Simulation summary

With PBEsol ΔSCF on r2SCAN+rVV10 geometries, we obtain for a surface Ga atom (bonded to 3 O; 2.5 Å below the adsorbate-free surface's top heavy atom) beside reacted Si2H6 (split into H3OSi (with O from the slab, with no bond to the surface) and SiH3 (on O)) on clean amorphous InGaZnO4 (adsorption density 0.86 nm⁻²) (remark: its lab check passed, but had no case like this; one small patch, and a learned potential made the glass; other products may be lower) a gallium 2p3/2 core-electron binding energy shift (ΔCEBE) from the same level in the substrate of -0.03 eV.
Calculations on a surface Ga atom (bonded to 3 N, and to In of the adsorbate; 0.1 Å above the adsorbate-free surface's top heavy atom) beside reacted InMe3 (split into CH3In (on Ga and N), CH3 (on N) and CH3 (on Ga)) on bare GaN(10-10) (coverage 1.01 per nm²) with r2SCAN ΔSCF on r2SCAN+rVV10 geometries (remark: its lab check passed, but had no case like this; other products may be lower) yield a gallium 2p3/2 core-electron binding energy shift (ΔCEBE) from the same level in the substrate of 0.24 eV, an initial-state contribution to the substrate-referenced gallium 2p3/2 binding-energy shift of 0.46 eV and a final-state component of the Ga 2p3/2 CLS (referenced to the substrate line) of -0.22 eV.